Computed values

## ordered PbTe0.5Se0.5, 2D form
revPBE results
theoretical electronic band gap: 0.95 eV

## GdN (gadolinium mononitride), (001)-cut slab, slab thickness of about 10 Å
PBE results
theoretical electronic band gap: 0.00 eV

## PbCdTe2(10-10) (R-3m), 7.8 Å slab
PBE results
theoretical electronic band gap: 0.80 eV

## ordered Hf0.5Zr0.5O2(1 0 0) (P21), 5.1 Å slab
WC results
theoretical electronic band gap: 3.41 eV

## MnCo2(0001) (P-3m1), 17.6 Å slab
PBEsol results
remark: doubtful
theoretical electronic band gap: 0.00 eV

## Li2TiGeO5 (P4/nmm)
HSE06 results
theoretical electronic band gap: 5.50 eV

## ordered CdS0.2Te0.8(11-20) (R3m), 4.6 Å slab
SCAN results
theoretical electronic band gap: 2.21 eV

## Mo3Se2S4 (P1)
GFN1-xTB (tight binding) results
remark: doubtful: it relaxed to a cell whose proportions differ from the given one's by over 8%
theoretical electronic band gap: 1.06 eV

## HfTiO4 (I41md)
HSE06 results
theoretical electronic band gap: 3.96 eV
measured: HfTiO4 (orthorhombic, Pbcn): optical gap 3.42 eV (film, annealed, indirect allowed transition, XPS Hf:Ti 0.38:0.62, optical absorption)

## ordered LuAl0.5Ga0.5B4 (Amm2)
vdW-DF-C09 results
theoretical electronic band gap: 0.00 eV

## Ti2Pd3 (Cmcm)
PBE results
theoretical electronic band gap: 0.00 eV

## SnS2 (tin(IV) sulfide) (I-42d), (1 1 0) facet, 9.5 Å slab
HSEsol results
theoretical electronic band gap: 2.33 eV
measured: bulk SnS2 (P-3m1): band gap 2.2 eV (298 K, direct)